MGGAC predicts that the (11-20) face of CaTiSb2 (space group R3m, No. 160) (8.1 Å thick layer) has an ionization energy of 4.01 eV.
DFT-HSE06 predicts that ordered Cd0.75Zn0.25Te (space group Pmc21, No. 26) has a computed band gap of 1.63 eV.
rVV10 predicts that a two-dimensional (2D) nanosheet of BiSbSeTe2 (space group Cm, No. 8) (1 monolayer) has a computed band gap of 0.66 eV.
HISS predicts that a slab cut parallel to the (001) plane of Hf2Zn3 (~8 Å thick, outermost Zn replaced by Hg) has an electron work function of 4.85 eV.
BLYP gives Ge substituting for Zn in ZnO2 (space group Pa-3) (1 in 8) (remark: doubtful: it includes the strain energy of another functional's geometry) a substitution energy E_sub of 1.69 eV.
MACE-MPA-0 (machine-learned potential) predicts that V_{Ti}⁰ in Ba2Ti2O5 (space group P4/mmm, No. 123) (36-atom cell, chemical potentials of the pure elements) has a defect formation energy of 1.25 eV.
DFT-r2SCAN gives Ca substituting for Sr in SrMgPdZn (space group R3m) (1 in 13) a density of states N(E) averaged over approximately EF ± 0.4 eV of 0.472 states/eV per atom.
DFT-PBEsol predicts that ordered Ba0.5Ca0.5Au (space group Fm-3m, No. 225) has a lowest ω_opt(Γ) (< 0 if imaginary) of 41.52 cm⁻¹.
DFT-r2SCAN gives MoAl (space group P4/nmm, No. 129) a computed band gap of 0.00 eV.
PET-OMAD-S (machine-learned potential) gives the (0 1 0) face of Sn3Ge2Si (space group Cm, No. 8) (8.6 Å thick hydrogen-passivated film) a surface formation energy with respect to the bulk and H2 molecules of 0.377 J/m².
PET-OMat-S (machine-learned potential) predicts that Cd substituting for Hf in AlB2-type HfB2 (space group P6/mmm) (1 in 8) has a substitution energy E_sub of 5.69 eV.
SCAN predicts that a neutral O vacancy (2-fold site) in a sheet of HfMo2O8 (33-atom cell) has an ionization energy of 6.76 eV.
r2SCAN+rVV10 gives the (1 0 0) face of Ni4Au2Sn7 (space group C2/m, No. 12) (13.2 Å thick layer) an electron work function of 4.62 eV.
DFT-r2SCAN predicts that Ta3AlC (space group Cmcm) has a lattice parameter along the a axis of 3.180 Å, a cell length b of 10.95 Å and a cell parameter along the c axis of 8.494 Å.
TM predicts that a slab cut parallel to the (11-20) plane of Pd2AsTe (~8 Å thick) has an electron work function of 4.80 eV.
DFT-HSE06 gives the (1 0 1) face of Pt4Au (space group I4/m, No. 87) (10.0 Å thick layer) a computed band gap of 0.00 eV.
DFT-HSE06 gives V6Nb (space group R-3, No. 148) a density of states N(E) averaged over approximately EF ± 0.4 eV of 1.068 states/eV per atom.
Stillinger-Weber (force field) predicts that Cd2HgSSe2 (space group I-4m2, No. 119) has an incompressibility of 55 GPa.
MACE-MPA-0 (machine-learned potential) predicts that Co_{Sn} in rock-salt SnTe (space group Fm-3m, No. 225) (substituted fraction x = 1/16) has a substitution energy E_sub of 1.77 eV.
In the lab, ZrSe3 (P21/m) shows an optical gap of 1.2 eV (ZrSe3 type, optical absorption). HSE06+D3 predicts that ZrSe3 (space group P21/m, No. 11) has a computed band gap of 1.18 eV.
DFT-HSE06 gives Sc3Hf2ZrN6 (space group C2/m, No. 12) a computed band gap of 0.00 eV.
DFT-HSE06 gives CaSr3Ni (space group Fmm2, No. 42) a density of states N(E) averaged over approximately EF ± 0.4 eV of 0.599 states/eV per atom.
PET-OMat-S (machine-learned potential) gives a neutral W vacancy in TaW2Mo3 (space group P4/mmm) (24-atom cell, from the pure elements) a defect formation energy of 3.81 eV.
DFT-HSE06 gives the (1 1 0) face of NiAu3 (space group P4/mmm, No. 123) (4.1 Å thick layer) (remark: doubtful: it includes the strain energy of another functional's geometry) a surface energy per unit area of 0.76 J/m².
DFT-PBEsol gives V_{Pt}⁰ (site 2 of 4) in Sr3Pt8Zn (space group Cm, No. 8) (36-atom cell, chemical potentials of the pure elements) a defect formation energy of 2.14 eV.
HSE12s gives ZrPb (space group Pnma, No. 62) a computed band gap of 0.00 eV.
DFT-r2SCAN gives Se_{P} in B5N3PAs (space group Imm2, No. 44) (substituted fraction x = 1/5) a lattice parameter along the a axis of 2.868 Å, a cell length b of 2.873 Å, a cell parameter along the c axis of 20.36 Å, an average bond length at the dopant site (4 nearest neighbors) of 1.964 Å and a volume change per atom of 0.776 %.
DFT-r2SCAN predicts that In_{Pb} (site 1 of 3) in SrPb3Ti4O12 (space group Amm2, No. 38) (substituted fraction x = 1/6) has a substitution energy E_sub of 0.94 eV.
DFT-r2SCAN gives Mo8C3P (space group P422, No. 89) a heat of formation of 0.11 eV per atom.
HSE12s gives a two-dimensional (2D) nanosheet of InSiS3 (space group P-31m, No. 162) (1 monolayer) an ionization energy of 6.99 eV.
DFT-PBEsol predicts that the (10-10) face of Y2RuIn3 (space group P63/mmc, No. 194) (5.0 Å thick layer) has an electron work function of 3.40 eV.
DFT-r2SCAN predicts that FeGa4Al (space group I4/mcm, No. 140) has a magnetic moment of 0.26 μB per atom.